Computed values

Crystal  System  Method  Remark  Reaction energy at infinite separation of the adsorbed species [eV]
the reaction SiH(CH3)3* → Si(CH3)3* + H* on Co(0001)  -  RPBE//rev-vdW-DF2  not checked against measurements  -0.48
MoCl₂* → MoCl* + Cl* on Mo(110) precovered with 7.1 N/nm²  supercell area of 1.12 nm²  optB88-vdW//rev-vdW-DF2  this method puts whole depositions too far uphill; the layer rearranges into a higher form than its reference, and a lower one may exist  -0.23